Simulation summary

bare Pt(111), reaction Hf(NMe2)4 → Hf(NMe2)3* + NMe2* (Hf(NMe2)4 = tetrakis(dimethylamido)hafnium) at a full inhibitor layer of butylphosphonic acid (bound by BuPO3H2 → PC4H10O3* + ½ H2; 4.8 per nm²), less one molecule per cell,, 1.67 nm² cell, gas at 10 Pa by transition-state theory on r2SCAN+rVV10 (remark: not checked against measurements; a surface atom is drawn up, over an unknown barrier; from a constrained structure, not a true saddle; the final products' energy is unknown; the reference layer relaxed to a lower form; with estimated vibrations) → log10 of the net rate per site in s⁻¹, ignoring competing reactions (150 °C) -40.6, log10 of the net rate per site in s⁻¹, ignoring competing reactions (250 °C) -34.2, log10 of the net rate per site in s⁻¹, ignoring competing reactions (350 °C) -29.9
bare W(110), reaction [C4H9S]* + WF6 → F* + [C4H9S]WF5* at a full inhibitor layer of butanethiol (bound by BuSH → C4H9S* + ½ H2; 6.1 per nm²), less one molecule per cell,, 1.48 nm² cell, gas at 10 Pa by transition-state theory on optB88-vdW//r2SCAN+rVV10 (remark: not checked against measurements; from a constrained structure, not a true saddle; the product can fall back, so it assumes a further step that takes 1 s; the reference layer relaxed to a lower form; with estimated vibrations) → log10 of the net rate per site in s⁻¹, ignoring competing reactions (250 °C) -2.8, log10 of the net rate per site in s⁻¹, ignoring competing reactions (400 °C) -3.0, log10 of the net rate per site in s⁻¹, ignoring competing reactions (550 °C) -4.7
clean (110) facet of Mo, reaction MoO2Cl2 → MoO2Cl* + Cl* at a full inhibitor layer of 1,3-diisopropylimidazol-2-ylidene (bound by IiPr → C9H15N2* + ½ H2; 2.0 per nm²), less one molecule per cell,, 1.54 nm² slab cell, gas phase at 10 Pa by transition-state theory on rev-vdW-DF2//r2SCAN+rVV10 (remark: not checked against measurements; an upper limit; with estimated vibrations) → log10 of the net rate per site in s⁻¹, ignoring competing reactions (250 °C) 4.2, log10 of the net rate per site in s⁻¹, ignoring competing reactions (400 °C) 4.2, log10 of the net rate per site in s⁻¹, ignoring competing reactions (550 °C) 4.1
clean c-TaN(100), distorted, reaction [C4H9O3P]H* + HfCl4 → [C4H9O3P]HfCl3* + HCl at a full inhibitor layer of butylphosphonic acid (bound by BuPO3H2 → PC4H10O3* + ½ H2; 5.2 per nm²), less one molecule per cell,, 1.54 nm² slab cell, gas phase at 10 Pa by transition-state theory on rev-vdW-DF2//r2SCAN+rVV10 (remark: not checked against measurements; from a constrained structure, not a true saddle; its electronic state is in doubt; the ideal slab's distortion is peculiar to this cell; the reference layer relaxed to a lower form; with estimated vibrations) → log10 of the net rate per site in s⁻¹, ignoring competing reactions (150 °C) -20.9, log10 of the net rate per site in s⁻¹, ignoring competing reactions (250 °C) -17.1, log10 of the net rate per site in s⁻¹, ignoring competing reactions (350 °C) -14.5
TiN (100), bare, reaction Ru(cymene)(chd) → Ru(chd)* + cymene* (Ru(cymene)(chd) = (1,3-cyclohexadiene)(p-cymene)ruthenium) at a full inhibitor layer of aniline (bound by aniline → C6H6N* + ½ H2; 4.5 per nm²), 1.78 nm² slab cell, gas phase at 10 Pa by transition-state theory on optB88-vdW//r2SCAN+rVV10 (remark: not checked against measurements; a surface atom is drawn up, over an unknown barrier; from a constrained structure, not a true saddle; its electronic state is in doubt; the final products' energy is unknown; with estimated vibrations) → log10 of the net rate per site in s⁻¹, ignoring competing reactions (150 °C) -63.7, log10 of the net rate per site in s⁻¹, ignoring competing reactions (250 °C) -52.0, log10 of the net rate per site in s⁻¹, ignoring competing reactions (350 °C) -44.0
amorphous MoO3 with 4.1 OH per nm² (a model of molybdenum's native oxide), carrying the product of MoOCl4 → MoOCl3* + Cl*, reaction MoOCl3* + H2 → MoHCl3(OH)*, 1.46 nm² cell, gas at 10 Pa by transition-state theory on HSE06-D3(BJ)//r2SCAN+rVV10 (remark: not checked against measurements; one patch of a glass that a learned potential made; the precursor's own reaction is doubtful; the product can fall back, so it assumes a further step that takes 1 s; with estimated vibrations) → log10 of the net rate per site in s⁻¹, ignoring competing reactions (150 °C) -25.0, log10 of the net rate per site in s⁻¹, ignoring competing reactions (250 °C) -22.0, log10 of the net rate per site in s⁻¹, ignoring competing reactions (350 °C) -20.4, log10 of the net rate per site in s⁻¹, ignoring competing reactions (450 °C) -19.2
adsorbate-free amorphous Al2O3, reaction Ru(tmm)(CO)3 → Ru(tmm)(CO)2* + CO (Ru(tmm)(CO)3 = tricarbonyl(trimethylenemethane)ruthenium) at a full inhibitor layer of (dimethylamino)trimethylsilane (bound by SiMe3(NMe2) → SiC4H12N* + CH3*; 0.9 per nm²), 1.11 nm² slab cell, gas phase at 10 Pa by transition-state theory on r2SCAN+rVV10 (remark: not checked against measurements; an unconfirmed saddle; one patch of a glass that a learned potential made; the separated products may be too high; with estimated vibrations) → log10 of the net rate per site in s⁻¹, ignoring competing reactions (150 °C) -10.4, log10 of the net rate per site in s⁻¹, ignoring competing reactions (250 °C) -8.6, log10 of the net rate per site in s⁻¹, ignoring competing reactions (350 °C) -7.3
OH-terminated amorphous HfO2 (6.7 OH nm⁻²), reaction C4H11O3Si* + H* → C4H10 + H2O3Si* at a full inhibitor layer of butyltrihydroxysilane (bound by Si(nBu)(OH)3 + OH* → SiC4H11O3* + H2O; 4.2 per nm²), in-plane cell area 1.19 nm² by transition-state theory on HSE06-D3(BJ)//r2SCAN+rVV10 (remark: r2SCAN+rVV10 missed its lab check on layers' densities and losses; a higher saddle may lie on the way; one patch of a glass that a learned potential made; other bonds change too; the loss may only thin the layer; with estimated vibrations) → log10 of the net rate per site in s⁻¹, ignoring competing reactions (150 °C) -22.6, log10 of the net rate per site in s⁻¹, ignoring competing reactions (250 °C) -15.7, log10 of the net rate per site in s⁻¹, ignoring competing reactions (350 °C) -11.1, log10 of the net rate per site in s⁻¹, ignoring competing reactions (450 °C) -7.7
methylated amorphous SiO2 with 2.8 Si-CH3/nm² and 1.4 OH/nm² (model of SiOCH), reaction C3H9Si* + HNMe2 → C5H15NSi + H* (HNMe2 = dimethylamine) at a full inhibitor layer of (dimethylamino)trimethylsilane (bound by SiMe3(NMe2) + H* → SiC3H9* + C2H7N; 0.7 per nm²), 1.45 nm² slab cell, gas phase at 10 Pa by transition-state theory on rev-vdW-DF2//r2SCAN+rVV10 (remark: r2SCAN+rVV10 missed its lab check on layers' densities and losses; a higher saddle may lie on the way; one patch of a glass that a learned potential made; the slab may have a lower form) → log10 of the net rate per site in s⁻¹, ignoring competing reactions (150 °C) -10.0, log10 of the net rate per site in s⁻¹, ignoring competing reactions (250 °C) -8.3, log10 of the net rate per site in s⁻¹, ignoring competing reactions (350 °C) -7.1, log10 of the net rate per site in s⁻¹, ignoring competing reactions (450 °C) -6.2
Si(110) covered by a monolayer of hydrogen (one atom bound to each uppermost Si), reaction Si-H* + Ru(dmbd)(CO)3 → Si-Ru(CO)3(dmbd·H)* (Ru(dmbd)(CO)3 = tricarbonyl(2,3-dimethylbutadiene)ruthenium), 1.25 nm² slab cell, gas phase at 10 Pa by transition-state theory on ωB97M-V//r2SCAN+rVV10 (remark: r2SCAN+rVV10 missed its lab check on sticking probabilities; the product can fall back, so it assumes a further step that takes 1 s; with estimated vibrations) → log10 of the net rate per site in s⁻¹, ignoring competing reactions (150 °C) -17.2, log10 of the net rate per site in s⁻¹, ignoring competing reactions (250 °C) -16.5, log10 of the net rate per site in s⁻¹, ignoring competing reactions (350 °C) -16.0, log10 of the net rate per site in s⁻¹, ignoring competing reactions (450 °C) -15.7
bare Ru(0001), reaction [C4H9S]* + Hf(MeCp)2Me2 → Me* + [C4H9S]Hf(MeCp)2Me (Hf(MeCp)2Me2 = dimethylbis(methylcyclopentadienyl)hafnium) at a full inhibitor layer of butanethiol (bound by BuSH → C4H9S* + ½ H2; 5.7 per nm²), less one molecule per cell,, 1.57 nm² cell, gas at 10 Pa by transition-state theory on optB88-vdW//r2SCAN+rVV10 (remark: not checked against measurements; from a constrained structure, not a true saddle; the final products' energy is unknown; with estimated vibrations) → log10 of the net rate per site in s⁻¹, ignoring competing reactions (150 °C) -45.9, log10 of the net rate per site in s⁻¹, ignoring competing reactions (250 °C) -37.7, log10 of the net rate per site in s⁻¹, ignoring competing reactions (350 °C) -32.0
wz-CoO(0001) with 5.7 bridging OH nm⁻², as a model of the native oxide on cobalt, reaction [C4H9S]* + MoO2Cl2 → Cl* + [C4H9S]MoO2Cl at a full inhibitor layer of butanethiol (bound by BuSH + OH* → C4H9S* + H2O; 5.7 per nm²), less one molecule per cell,, 1.40 nm² slab cell, gas phase at 10 Pa by transition-state theory on HSE06-D3(BJ)//r2SCAN+rVV10 (remark: not checked against measurements; from a constrained structure, not a true saddle; its electronic state is in doubt; other bonds change too; the separated products may be too high; the top may be a constrained point on the way into the layer; with estimated vibrations) → log10 of the net rate per site in s⁻¹, ignoring competing reactions (250 °C) -6.1, log10 of the net rate per site in s⁻¹, ignoring competing reactions (400 °C) -4.8, log10 of the net rate per site in s⁻¹, ignoring competing reactions (550 °C) -4.0
clean (111) facet of Cu, reaction Ru(tmm)(CO)3 → Ru(tmm)(CO)2* + CO* (Ru(tmm)(CO)3 = tricarbonyl(trimethylenemethane)ruthenium) at a full inhibitor layer of thiophene (bound by thiophene → C4H3S* + ½ H2; 4.7 per nm²), less one molecule per cell,, 1.48 nm² slab cell, gas phase at 10 Pa by transition-state theory on optB88-vdW//r2SCAN+rVV10 (remark: not checked against measurements; from a constrained structure, not a true saddle; the inhibitors move aside, over an unknown barrier; with estimated vibrations) → log10 of the net rate per site in s⁻¹, ignoring competing reactions (150 °C) -20.0, log10 of the net rate per site in s⁻¹, ignoring competing reactions (250 °C) -16.4, log10 of the net rate per site in s⁻¹, ignoring competing reactions (350 °C) -13.9
β-Si3N4(0001) with 6.0 Si-H/nm² and 6.0 NH/nm², reaction Si-H* + MoF6 → Si-F* + MoHF5, 1.50 nm² slab cell, gas phase at 10 Pa by transition-state theory on rev-vdW-DF2//r2SCAN+rVV10 (remark: this method missed its lab check on sticking probabilities; includes a rearrangement of the surface; the adsorbed molecule has a nearly broken bond) → log10 of the net rate per site in s⁻¹, ignoring competing reactions (150 °C) -7.3, log10 of the net rate per site in s⁻¹, ignoring competing reactions (250 °C) -5.4, log10 of the net rate per site in s⁻¹, ignoring competing reactions (350 °C) -4.5, log10 of the net rate per site in s⁻¹, ignoring competing reactions (450 °C) -3.9
clean (111) facet of Rh, reaction Ru(tmm)(CO)3 → C7H5O3Ru* + H* (by C-H scission; Ru(tmm)(CO)3 = tricarbonyl(trimethylenemethane)ruthenium) at a full inhibitor layer of (dimethylamino)trimethylsilane (bound by SiMe3(NMe2) → SiC5H14N* + ½ H2; 2.0 per nm²), less one molecule per cell,, 0.99 nm² slab cell, gas phase at 10 Pa by transition-state theory on optB88-vdW//r2SCAN+rVV10 (remark: not checked against measurements; assumes that the H is carried off; crowded by its periodic images; its electronic state is in doubt; r2SCAN+rVV10's magnetism here may be an artefact; with estimated vibrations) → log10 of the net rate per site in s⁻¹, ignoring competing reactions (150 °C) 4.2, log10 of the net rate per site in s⁻¹, ignoring competing reactions (250 °C) 4.2, log10 of the net rate per site in s⁻¹, ignoring competing reactions (350 °C) 4.1
OH-terminated amorphous TiO2 (4.1 OH nm⁻²), reaction O-H* + Ru(EtCp)(dmpd) → O-Ru(EtCp)* + Hdmpd (Ru(EtCp)(dmpd) = (2,4-dimethylpentadienyl)(ethylcyclopentadienyl)ruthenium), 1.46 nm² slab cell, gas phase at 10 Pa by transition-state theory on HSE06-D3(BJ)//r2SCAN+rVV10 (remark: r2SCAN+rVV10 missed its lab check on sticking probabilities; a lower path may exist; an upper limit; one patch of a glass that a learned potential made) → log10 of the net rate per site in s⁻¹, ignoring competing reactions (150 °C) -2.9, log10 of the net rate per site in s⁻¹, ignoring competing reactions (250 °C) 1.2, log10 of the net rate per site in s⁻¹, ignoring competing reactions (350 °C) 2.6, log10 of the net rate per site in s⁻¹, ignoring competing reactions (450 °C) 2.2
hydroxylated monoclinic ZrO2(-111) facet bearing 4.5 bridging OH groups per square nanometer, reaction Zr(NMe2)4 → Zr(NMe2)3* + NMe2* (Zr(NMe2)4 = tetrakis(dimethylamido)zirconium) at a full inhibitor layer of butanethiol (bound by BuSH + OH* → C4H9S* + H2O; 3.0 per nm²), less one molecule per cell,, 1.33 nm² slab cell, gas phase at 10 Pa by transition-state theory on ωB97M-V//r2SCAN+rVV10 (remark: not checked against measurements; a lower path may exist; from a constrained structure, not a true saddle; in the adsorbed product the ligand only bridges to the surface; the product can fall back, so it assumes a further step that takes 1 s; the rate leaves out the wait in a deeper state, so may be far too fast; the top may be a constrained point on the way into the layer; the top of the way in, as none of the reaction's own was located; with estimated vibrations) → log10 of the net rate per site in s⁻¹, ignoring competing reactions (150 °C) 2.8, log10 of the net rate per site in s⁻¹, ignoring competing reactions (250 °C) 0.7, log10 of the net rate per site in s⁻¹, ignoring competing reactions (350 °C) -2.5
OH-terminated amorphous Ta2O5 (4.7 OH nm⁻²), reaction MoCl5 → MoCl4* + Cl* at a full inhibitor layer of butanethiol (bound by BuSH + OH* → C4H9S* + H2O; 3.1 per nm²), 1.27 nm² slab cell, gas phase at 10 Pa by transition-state theory on HSE06-D3(BJ)//r2SCAN+rVV10 (remark: not checked against measurements; an unconfirmed saddle; one patch of a glass that a learned potential made; other bonds change too; the inhibitors move aside, over an unknown barrier; the product can fall back, so it assumes a further step that takes 1 s; the slab has a lower form; with estimated vibrations) → log10 of the net rate per site in s⁻¹, ignoring competing reactions (250 °C) -0.3
hydroxylated rutile SnO2(110), with 4.7 terminal OH and 4.7 bridging OH per nm², reaction O-H* + MoO2Cl2 → O-MoO2Cl* + HCl at a full inhibitor layer of (dimethylamino)trimethylsilane (bound by SiMe3(NMe2) + H* → SiC3H9* + C2H7N; 2.3 per nm²), 1.29 nm² slab cell, gas phase at 10 Pa by transition-state theory on r2SCAN+rVV10 (remark: not checked against measurements; from a constrained structure, not a true saddle; sensitive to the slab's thickness; the products lie above the transition state; with estimated vibrations) → log10 of the net rate per site in s⁻¹, ignoring competing reactions (250 °C) -6.4, log10 of the net rate per site in s⁻¹, ignoring competing reactions (400 °C) -4.4, log10 of the net rate per site in s⁻¹, ignoring competing reactions (550 °C) -3.1
a-WO3 with 4.1 OH/nm² (W native oxide model), reaction [C4H9O3P]H* + HfCl4 → [C4H9O3P]HfCl3* + HCl at a full inhibitor layer of butylphosphonic acid (bound by BuPO3H2 + OH* → PC4H10O3* + H2O; 1.4 per nm²), less one molecule per cell,, 1.46 nm² slab cell, gas phase at 10 Pa by transition-state theory on ωB97M-V//r2SCAN+rVV10 (remark: not checked against measurements; one patch of a glass that a learned potential made; with estimated vibrations) → log10 of the net rate per site in s⁻¹, ignoring competing reactions (150 °C) 4.2, log10 of the net rate per site in s⁻¹, ignoring competing reactions (250 °C) 4.1, log10 of the net rate per site in s⁻¹, ignoring competing reactions (350 °C) 4.1
clean TiSi2(001) with the C54 structure, reaction RuCpEt(CO)2 → C9H9O2Ru* + H* (by C-H scission; RuCpEt(CO)2 = dicarbonyl(cyclopentadienyl)(ethyl)ruthenium), 1.57 nm² slab cell, gas phase at 10 Pa by transition-state theory on r2SCAN+rVV10 (remark: this method missed its lab check on sticking probabilities; a bond of the adsorbed molecule is much longer than in the gas; assumes that the H is carried off; includes a rearrangement of the surface; the product is barely a minimum; the slab has a lower form) → log10 of the net rate per site in s⁻¹, ignoring competing reactions (150 °C) 3.7